When the scandium aluminum vanadium oxide ScAlV₂O₆ (space group P1) is calculated with r²SCAN+U, the principal component of the electric field gradient at the scandium site is 2.07 ×10²¹ V/m², the asymmetry parameter of the electric field gradient at Sc is 0.09, the magnitude of CQ(Sc) is 11.0 MHz, the highest ν_NQR(Sc) is 2.35 MHz, the principal component of the electric field gradient at the aluminum site is 0.60 ×10²¹ V/m² and the asymmetry parameter of the electric field gradient at Al is 0.40.
When FeCrO₄F (space group C2/c) is calculated with r²SCAN+U, the principal component of the electric field gradient at the fluorine site is 11.6 ×10²¹ V/m² and the asymmetry parameter of the electric field gradient at F is 0.19.